a C vacancy with added 2 H near the interface of SiO2 on the polar faces of 4H-SiC (depth 3.8 Å in the 4H-SiC, SiO2 on Si-face (0001), interface 1) was studied in HISS (remark: one site in one model; a metastable level in HSE06; the same calculation in HSE06 missed its lab check), where its trap energy E_T − E_V for the 0/-1 transition, with E_V of 4H-SiC equals 3.40 eV and its trap energy E_T − E_V for the -1/-2 transition, with E_V of 4H-SiC equals 3.41 eV. An O vacancy with added F (charge 0; spin moment 1 μB; 0.7 Å into the orthorhombic Hf0.5Zr0.5O2 from the interface; nearest its centre are F at 0.0 Å, Hf at 2.1 Å and Zr at 2.1 Å) in a stack of orthorhombic Hf0.5Zr0.5O2(100) on amorphous SiO2 was studied in PBEsol on HSE06 geometries (remark: atoms' shifts narrowly missed their lab check; one small model of the interface; the alloy is an ordered stand-in), where its mean initial-state O 1s core-level shift (CLS) in binding energy due to the defect for 2 atoms at 2.9 Å from its centre equals 0.08 eV, its initial-state Si 2p core-level shift (CLS) in binding energy due to the defect for a single atom at 3.0 Å from its centre (lower in value of 2 inequivalent sites there) equals 0.08 eV, its initial-state Si 2p BE shift due to the defect for the atom with the higher of 2 distinct values 3.0 Å from its center equals 0.15 eV, its mean initial-state O 1s core-level shift (CLS) in binding energy due to the defect for 2 atoms at 3.0 Å from its centre equals 0.15 eV, its initial-state contribution to the defect-induced O 1s binding-energy shift of an atom 3.1 Å from the defect's center equals 0.12 eV and its initial-state contribution to the defect-induced Hf 4f binding-energy shift of an atom 3.1 Å from the defect's center equals 0.07 eV. Within harmonic transition-state theory on optB88-vdW//rev-vdW-DF2, Al(CH3)Cl2* dissociation to AlCl2* + CH3* on Ni2Al3(10-11)-Al (remark: the same calculation in rev-vdW-DF2 missed its lab check on barriers) is found to have a log10 of the rate constant of the forward reaction in s⁻¹ at 200 °C of 5.3, a log10 of the rate constant of the forward reaction in s⁻¹ at 300 °C of 6.5, a log10 of the rate constant of the forward reaction in s⁻¹ at 400 °C of 7.3, a log10 of the reverse rate constant in s⁻¹ at 300 °C, per site at unit coverages of 8.9 and a log10 of the fraction of gas-phase collisions with the surface that lead to reaction at 300 °C of 0.0. Within binary-encounter-Bethe (BEB) theory on G0W0 levels//ωB97X-D3(BJ), gaseous SiH2(SMe) (name: dihydrido(methanethiolato)silicon) (remark: not checked against measurements) is found to have a Maxwellian electron-impact ionization rate coefficient at T_e = 2 eV of 5.9e-16 m³/s, a Maxwellian electron-impact ionization rate coefficient at T_e = 3 eV of 3.8e-15 m³/s, a Maxwellian electron-impact ionization rate coefficient at T_e = 5 eV of 2.1e-14 m³/s and a Maxwellian electron-impact ionization rate coefficient at T_e = 10 eV of 9.6e-14 m³/s. O_i point defect near the interface of a-La2O3 on a-SiO2 (4.4 Å from interface 1 in the amorphous La2O3 layer, with 2 La and 1 Si nearest neighbors at charge +2 versus 2 La and 1 Si at charge -2) was studied in TASK (remark: one site in one model; includes a wider rearrangement of the stack; the defect moves or rebonds away from this site; not converged with the cell's size; its depth differs with its charge; the same calculation in HSE06 missed its lab check), where its effective correlation energy U_eff at charge state +1 equals -1.41 eV and its effective correlation energy U_eff at charge state 0 equals 1.58 eV. Ru on the Al site (Ru(Al)) in α-aluminium oxide (No. 167) (charge +1, spin 1, about C1 symmetry, nucleus: O with 3 Al at 1.87 to 2.01 Å and 1 Ru at 1.93 Å, 1.93 Å from the atom with the most spin) was studied in PBEsol on HSE06 geometries, where its ¹⁷O Fermi contact term equals -1.62 MHz, its ¹⁷O anisotropic hfi parameter (A∥ − a)/2 equals -5.93 MHz, its ¹⁷O quadrupolar coupling constant C_Q equals -3.05 MHz and its local spin population from Voronoi analysis equals 0.123 electrons. Within LAK on r2SCAN geometries, an O atom (bonded to 2 In and 2 Zn; 3.24 Å from the defect) at an O vacancy (charge +2; the missing O was bonded to 1 In and 3 Zn; nearest metals Zn at 2.4 Å, Zn at 2.5 Å, Zn at 2.7 Å, Zn at 3.1 Å and In at 3.1 Å) in amorphous InZnO_x (In/Zn = 1/5) (remark: such values missed their lab check; a learned potential made the glass; includes a lasting rearrangement of the glass) is found to have a ¹⁷O NMR quadrupolar coupling parameter C_Q of 3.61 MHz. AlH3(N(CH3)3) adsorbed on Rh(111) precovered with 2.5 Me-amd per nm² (1.57 nm² cell, Me-amd: N,N'-dimethylacetamidinate) was studied in rev-vdW-DF2 (remark: it may split as it lands), where its adsorbate net charge from Bader charge analysis equals 1.01 e, its adsorption-induced work function shift Δφ equals -0.60 eV and its highest adsorbate normal-mode frequency (harmonic approximation) equals 3052 cm^-1. HfO2 in the antipolar Pbca structure, dual-substituted on the cation sublattice with 6.25% La and 6.25% Nb (lattice-matched to the polar phase's (001) plane under +2% biaxial strain, own minimum-energy orientation, cation disorder from a single Hf28La2Nb2O64 SQS) was studied in r²SCAN (remark: not checked against measurements), where its shortest pseudocubic lattice parameter equals 4.964 Å, its middle pseudocubic lattice parameter equals 5.172 Å and its long-axis lattice parameter of the pseudocubic cell equals 5.382 Å. Within ωB97M-V/SMD//B3LYP-D4, the fourth transition state in the aqueous cleavage of the Ge-O bond of GeF3-OSi(OH)3 (a cluster model of a silicate of Ge) by water (3 further explicit waters, in pure water, associative path; at this point: H transfer) is found to have a Wiberg bond order (WBO) of the germanium–oxygen bond to the leaving group of 0.26, a partial charge on the central Ge from IAO population analysis of 1.83 e and an intrinsic atomic orbital (IAO) charge of the departing oxygen of -0.83 e. A C atom (in C2H6N; bonded to 3 H and N; one of 2 alike) of reacted SiMe3(NMe2) (split into C3H9Si (on O) and C3H9N (with CH3 from the slab, with no bond to the surface)) on α-cristobalite-type SiO2(101) with a surface OCH3 concentration of 4.9 × 10¹⁸ m⁻² (surface concentration Γ = 0.61 nm⁻²) was studied in r2SCAN on r2SCAN+rVV10 geometries (remark: other products may be lower), where its Q_Bader of C (ground state) equals 0.37 e, its atoms-in-molecules (AIM) charge on C with the core vacancy present and its charge counted equals -0.78 e, its extra electrons in the adsorbate's Bader volumes with the core hole relative to the ground state (overestimate of charge transfer) equals 0.17 and its initial-state C 1s CLS range over like atoms (max − min) equals 0.16 eV. B/Y co-substituted wurtzite AlN with cation-site fractions of 4.17% B and 4.17% Y (zero stress, single Al44B2Y2N48 SQS, homogeneous polarization switching via the nonpolar h-BN-like phase) was studied in LDA, where its spontaneous polarization P_s (half the switched charge along c) equals 135.1 μC/cm². the In-As bond-breaking step in wet etching of InAs (modeled by the In(OH)2(H2O)-AsH2 cluster) by liquid water (hydrolysis in pure water, 6 additional explicit water molecules) was studied in ωB97M-V/SMD//B3LYP-D4 (remark: this method missed its lab check; includes the metal's uptake of water; the metal may hold too few waters), where its Gibbs free energy of the reactant complex relative to the separated reactants at 25 °C equals -17.2 kJ mol⁻¹, its ΔG_TS1 relative to infinitely separated reactants (transfer of 2 H), 25 °C equals 87.8 kJ mol⁻¹, its Gibbs energy of the reaction intermediate referenced to the infinitely separated reactants (bond still intact, nothing newly coordinated to the metal except water, 25 °C) equals 24.3 kJ mol⁻¹, its free energy of the second transition state (In–As bond breaking) relative to the isolated reactants at 25 °C equals 30.0 kJ mol⁻¹ and its free energy of the product complex with respect to the isolated reactants at 25 °C equals 24.9 kJ mol⁻¹. A Zn atom (bonded to 5 O at 1.94 to 2.28 Å) in amorphous In-Ga-Zn-O (In:Ga:Zn = 1:3:6) (defect-free quenched configuration #5) was studied in HSE06 on r2SCAN geometries (remark: such values missed their lab check; a learned potential made the glass), where its nuclear quadrupole coupling constant C_Q of ⁶⁷Zn equals -20.7 MHz. Within harmonic transition-state theory on r2SCAN+rVV10//rev-vdW-DF2, breakdown of Ru(PF3)5 already adsorbed on ruthenium (0001) into Ru(PF3)4* and PF3* (remark: the same calculation in rev-vdW-DF2 missed its lab check on barriers; the saddle is mainly another motion than the bond's breaking) is found to have a log10 of the fraction of gas-phase collisions with the surface that lead to reaction at 300 °C of -1.2. the reaction 5/2 [Al(N(CH3)2)3]2(g) + ZrCpCl3(g) → ZrAl3(s) + AlCp(g) + AlCl3(g) + 15 CH3NCH2(g) + 15/2 H2(g) was studied in r2SCAN+rVV10//rev-vdW-DF2 (remark: this method missed its lab check, putting depositions too far uphill), where its reaction energy (electronic) equals 30.75 eV, its free energy change of the reaction at 200 °C, 1 bar of each gas equals 12.23 eV, its free energy change of the reaction at 300 °C, 1 bar of each gas equals 8.98 eV and its free energy change of the reaction at 400 °C, 1 bar of each gas equals 5.72 eV. gaseous Nb(vinyl)F4 (name: tetrafluoro(vinyl)niobium) was studied in binary-encounter-Bethe (BEB) theory on G0W0 levels//ωB97X-D3(BJ) (remark: not checked against measurements), where its total electron ionization cross section at 12 eV equals 0.109 Å², its total electron ionization cross section at 15 eV equals 0.705 Å², its total electron ionization cross section at 20 eV equals 3.05 Å², its total electron ionization cross section at 30 eV equals 7.27 Å², its total electron ionization cross section at 50 eV equals 11.4 Å² and its total electron ionization cross section at 70 eV equals 12.9 Å². The band of the C-H stretch of CH3 bonded to Al and Mo (the lower in wavenumber of 2 such; one mode per cell) at the reacting site after the step AlHMe2 → AlMe2* + H* on clean Mo(110) surface (1.1 nm² surface cell) was studied in r2SCAN+rVV10 (remark: not checked against measurements; the product may have lower forms), where its integrated IR absorption intensity per cell, polarised along the surface normal equals 2.5 km/mol. In on Hf's site next to Lu on Hf's site in monoclinic HfO2 (P21/c) (charge -1, spin 1/2, about C1 symmetry, nucleus: O with 1 Hf at 2.10 Å, 1 Lu at 2.23 Å and 1 In at 2.28 Å, with the most spin) was studied in r2SCAN on HSE06 geometries (remark: this charge is never the stable one; in a test radical the isotropic part was over 25% off the all-electron value), where its ¹⁷O Fermi contact term equals -82.9 MHz and its ¹⁷O anisotropic hfi parameter (A∥ − a)/2 equals -107 MHz. GaAlAs2 (space group P-4m2) in which Mg replaces 3.12% of the Al atoms (3.4×10²⁰ cm⁻³) (non-SOC calculation, ordered alloy host at its undoped r2SCAN lattice constants, periodic neutral impurity array) was studied in TASK on r2SCAN geometries (remark: not checked against measurements), where its Fermi level depth below the valence band maximum (undoped host, rigid-band approximation, same hole concentration) equals 0.126 eV and its Fermi-level density of states N(E_F) for the same number of holes in rigid host bands equals 4.5e+21 per eV per cm³. The reaction Si-O + H2 → Si-H + H-O of one molecule with one Si-O bond in glassy La2Si2O7 (for a representative 1.61 Å bond between the Si under attack (bound to 4 O) and the leaving-group O (bound to 1 Si and 2 La, at 95° and 139° to the bond)) was studied in r2SCAN+rVV10 (remark: this method missed its lab check on reaction energies; a learned potential made the glass; other bonds change too; the search is unsure in glasses with a metal; the attacked bond doesn't fully break), where its G(products) − G(reactants) at 25 °C with each gas at 1 bar equals 2.05 eV, its G(products) − G(reactants) at 400 °C with each gas at 1 bar equals 2.56 eV and its G(products) − G(reactants) at 900 °C with each gas at 1 bar equals 3.24 eV. Within HSE06 on r2SCAN geometries, Ag interstitial in a-TiO2 (q = +2 e, Fermi level in mid-gap, arithmetic mean over the global-minimum sites of the cells) (remark: not checked against measurements; a learned potential made the glass; charge or spin leaves the guest in some cells) is found to have an incorporation energy relative to an isolated Ag atom of -1.76 eV. The B-Cu pair (B(Ga)–Cu(Ga)) in GaAs (gallium(III) arsenide) (charge -1, Cs symmetry, local vibrational mode: the highest of 3) was studied in RPBE at r2SCAN's lattice, where its ω_harm (64-site cell, 1 k-point) equals 549 cm^-1. An O atom (bonded to 1 Ga and 3 Zn; 3.98 Å from the defect) at interstitial H (charge -1; as a hydroxyl; nearest metals Ga at 2.5 Å, Ga at 2.6 Å, Zn at 2.6 Å, Zn at 2.9 Å and Zn at 3.4 Å) in amorphous GaZnO_x (Ga/Zn = 1/1) was studied in LAK on r2SCAN geometries (remark: such values missed their lab check; a learned potential made the glass; metals trap two of the electrons; includes a lasting rearrangement of the glass), where its ¹⁷O NMR quadrupolar coupling parameter C_Q equals -1.20 MHz. An In atom (bonded to 6 O at 2.17 to 2.32 Å) in amorphous In-Ga-Zn oxide (In:Ga:Zn = 1:3:2) (defect-free, quenched sample 6) was studied in r²SCAN (remark: such values missed their lab check, which had only other elements; a learned potential made the glass), where its ¹¹⁵In C_Q equals -81 MHz and its electric-field-gradient (EFG) asymmetry η equals 0.39. Within PBEsol on HSE06 geometries, Cu on the Hf site (Cu(Hf)) in hafnon (hafnium orthosilicate) (charge -1, spin 1, about C2v symmetry, nucleus: Si with 4 O at 1.63 Å, 3.39 Å from the atom with the most spin, mean of 2 alike) is found to have a local spin population from Voronoi analysis of 0.004 electrons. Oxygen vacancies in bixbyite indium sesquioxide (zero net charge) was studied in r2SCAN + T-matrix (remark: not checked against measurements; a lower structure may have been missed; this charge state may not be the stable one), where its lowest resonance frequency in phonon scattering from the phase shifts, including broad resonances equals 2.0 THz. The nearest metal to an H on metal at an O vacancy holding two H (charge +2) in amorphous InZnO_x (In/Zn = 1/3) was studied in r2SCAN ΔSCF (remark: not checked against measurements; a learned potential made the glass; without the cell's charged background, about 0.2 eV higher per unit of positive charge), where its average Zn 2p binding energy shift for 5 sites occupied by Zn, with respect to the Zn average in the defect-free film equals 0.53 eV, its Zn 2p BE shift vs. the defect-free film's Zn mean (lowest of 5 Zn sites) equals 0.25 eV and its E_b(Zn 2p, highest of 5 Zn sites) − E_b(Zn 2p, defect-free film mean) equals 0.91 eV. Within PBEsol on HSE06 geometries, the Mn-Be pair (Mn(Ga)–Be(i)) in GaN (gallium(III) nitride) (charge +1, spin 5/2, about Cs symmetry, nucleus: N with 1 Be at 1.66 Å, 3 Ga at 1.98 to 2.06 Å and 1 Mn at 2.18 Å, 2.18 Å from the atom with the most spin, mean of 2 alike) is found to have an a_iso(¹⁴N) of 3.32 MHz, a ¹⁴N anisotropic hyperfine constant b (A∥ = a + 2b) of 0.50 MHz, an e²Qq/h (¹⁴N) of -0.99 MHz and a local spin population from Voronoi analysis of 0.086 electrons. Within PBEsol, neodymium-doped ZrO2 in the polar Pca2_1 phase, Nd on 6.25% of cation sites with compensating V_O on 1.56% of O sites (uniform switching through the tetragonal structure, (001) film, ε_biax = 0%, one quasirandom Zr30Nd2O63 cell) (remark: not checked against measurements) is found to have a ferroelectric switching energy barrier of 36.7 meV per formula unit, a total energy change on polarization reversal with the dopant configuration frozen of 26.3 meV per formula unit and a spontaneous polarization P_s (half the switched charge along c) of 47.4 μC/cm². Tc on the Ti site (Tc(Ti)) in rutile titania (No. 136) (charge 0, spin 3/2, about D2h symmetry, nucleus: Ti with 6 O at 1.92 to 1.99 Å, 3.57 Å from the atom with the most spin, mean of 4 alike) was studied in PBEsol on HSE06 geometries, where its local spin population from Voronoi analysis equals 0.030 electrons. The Au-Na pair (Au(Si)–Na(i)) in Si (elemental silicon) (charge +1, spin 1/2, about Cs symmetry, nucleus: Si with 4 Si at 2.35 to 2.36 Å, 3.77 Å from the atom with the most spin, mean of 2 alike) was studied in DD-PBE0 on HSE06 geometries (remark: the ground state is unsure; the isotropic part lacks core polarization), where its isotropic ²⁹Si hyperfine parameter A_iso equals -14.4 MHz and its ²⁹Si anisotropic hyperfine parameter b (with A∥ = a + 2b) equals -4.47 MHz.